Formula & Symmetry & System & Functional & Result \\
\hline
Ca$_8$Zr$_7$TiF$_{48}$ & Fm$\bar{3}$m & - & PBE0 & density 2.58 g/cc \\
FeAl$_2$O$_3$(AsO$_4$) & Cm & - & r2SCAN+U & density 4.02 g/cc; energy relative to competing phases 50 meV atom⁻¹ \\
SrAl$_2$H$_8$ & C2/m & - & DFT-HSE06 & calculated E$_g$^dir 5.15 eV; density 1.89 g/cc; energy relative to competing phases 36 meV atom⁻¹ \\
NaBiCu$_2$F$_8$ & I422 & - & DFT-r2SCAN & maximum hopping amplitude t$_{max}$ of the frontier d bands 0.032 eV; variation in orbital energy among the frontier d orbitals 0.00 eV; W (frontier d band) 0.42 eV; dimension of the network formed by the dominant hoppings t$_{ij}$ 3 \\
Co2Ni2Be3Si & R-3m & - & DFT-r2SCAN & density 6.67 g/cc; energy relative to competing phases 17 meV atom⁻¹; cohesive energy E$_c$ 4.81 eV atom⁻¹; DOS(E$_F$) 0.38 per eV per atom \\
VF$_2$ & I4$_1$/amd & - & a study of an altermagnet's splitting in HSE06 (with r2SCAN+U's k-mesh correction) & average altermagnetic spin splitting (HSE06) 0.048 eV \\
VNBr$_2$ & C2/m & orbitals: Br N V & r2SCAN+rVV10 & energy of exfoliation 14.3 meV Å⁻²; monolayer VBM Br(s) fraction 0.0 %; Br p contribution to the monolayer valence band maximum 17 %; monolayer VBM N(s) fraction 0.0 %; N p contribution to the monolayer valence band maximum 0.0 %; monolayer VBM V(s) fraction 0.0 % \\
GdIr2B2 & I4/mmm & - & DFT-r2SCAN & magnetization M 1.43 Bohr magnetons per atom \\